According to rev-vdW-DF2, the band of the bend of OH bonded to Hf and Si (the lower in wavenumber of 2 such; one mode per cell) at the reacting site after the step Ta-O-H* + HfCl4 → Ta-O-HfCl3* + HCl (earlier: TaCl5 binds at O-H and loses Cl as HCl, then H2O replaces the grafted group's Cl with OH, releasing HCl (four times)) on α-cristobalite SiO2(101) surface with 4.9 single silanol groups per nm² (cell covering 1.6 square nanometres) (remark: not checked against measurements; the product may have lower forms; less sure, as it couples to atoms that were held) has an infrared intensity I_⊥ (per cell, field perpendicular to the surface plane) of 16 km/mol.